DFT results

[HSE] silicon, zinc on a lattice site complexed with the nickel interstitial (Zn_Si–Niᵢ), charge 0, spin 1, about C3v symmetry, nucleus: Ni with 1 Zn at 2.30 Å and 6 Si at 2.48 to 2.59 Å, part of the defect and with the most spin (remark: transition-metal guests' couplings missed their lab check; the ground state is unsure; much of the isotropic part may be the PAW potential's error; the orbital term is left out, and may be large): isotropic component of the nickel-61 hyperfine tensor = 42.3 MHz